Computed values

| Compound | System | Functional | Remark | Log10 of the uptake rate on W(110) over that on Si3N4 (250 °C) | Log10 of the uptake rate on W(110) over that on Si3N4 (400 °C) | Log10 of the uptake rate on W(110) over that on Si3N4 (550 °C) |
|---|---|---|---|---|---|---|
| bare W(110) versus amorphous Si3N4 with 4.3 NH2 and 4.3 NH per nm² | initial uptake of WCl5 after the inhibitor (dimethylamino)trimethylsilane (100 Pa; a layer with a one-molecule gap in each cell wherever it stays), under 10 Pa of precursor | transition-state theory on rev-vdW-DF2//r2SCAN+rVV10 (no better than guessing on published processes) | this method missed its lab check on sticking probabilities; first steps on ideal surfaces, not a film's selectivity; one patch of a glass that a learned potential made; the slab has a lower form; this approach missed its lab check on selectivity; uptake on W(110) may be too high | 0.0 | 0.0 | 0.0 |